Calculated properties

- a-SiO2 (4.1 OH/nm²), Mo(CO)6 adsorbed on a full inhibitor layer of CF3COOH (bound by CF3COOH + OH* → C2O2F3* + H2O; 3.4 per nm²), less one molecule per cell,, A = 1.45 nm², P = 10 Pa: transition-state theory on rev-vdW-DF2//r²SCAN+rVV10 (remark: not checked against measurements; one patch of a glass that a learned potential made; the slab has a lower form; with estimated vibrations) log10 of the fractional coverage of physisorbed or chemisorbed intact molecules in equilibrium with the gas at 250 °C, not counting reactions -8.6